Calculated properties

r²SCAN+D3(BJ) predicts that a nanosheet of MoW₂S₄Se₂ in #8 (1L) has a cleavage energy of 0.45 J/m².